| Crystal | Space group | System | Theory | Remark | Result |
|---|---|---|---|---|---|
| amorphous Nb2O5 with one added Rh atom | - | charge 0, mean over cells | DFT-r2SCAN | a learned potential made the glass | Bader charge of rhodium (Rh) at the beginning of the diffusion hop 0.49 e; total magnetisation at the starting point of the migration path 1 μ_B; shortest interatomic distance to Rh in the initial state of migration 2.08 Å; strain energy of the glass in the initial state of migration 1.54 eV |
| Al3Nb | I4/mmm | rhodium replacing aluminum (Rh_Al), the lowest of the inequivalent sites | DFT-r2SCAN | - | Bader charge on Rh -2.73 e; Rh magnetic moment 0 μ_B; relaxation volume 0.9 Å3; d_min(Rh-Al) 2.62 Å; d_min(Rh-Nb) 2.95 Å |
| isolated Rh atom dissolved in a-SiO2 (OH:Si = 1:6) | - | charge +1, mean over cells' lowest sites | DFT-r2SCAN | the glass is a bond-switching model | Bader charge on the Rh atom 0.75 e; total magnetic moment 2 μ_B |